First-principles data

Calculations on Cu2HfSe3 (space group C2/m) with DFT (r2SCAN) yield an electron mass (along b) of 0.36 m_e, an electron mass (at 15° from [101]) of 1.1 m_e and an electron mass (at 29° from c) of 2.9 m_e.

With r2SCAN+U, we obtain for SrMn(SeO3)2 (space group P2_1/c, #14) an electron mass (at 8° from the normal to the bc plane) of 4.4 m_e, an electron mass (at 8° from c) of 6.5 m_e and an electron mass (along b) of 11 m_e.

With DFT (r2SCAN), we obtain for InOF (space group Fddd) an electron mass (along b) of 0.26 m_e, an electron mass (along a) of 0.27 m_e and an electron mass (along c) of 0.28 m_e.

With r2SCAN+rVV10, we obtain for Tl3U2PuTe6 (space group C2/m, #12) an electron mass (along b) of 0.90 m_e and an electron mass (at 2° from a) of 18 m_e.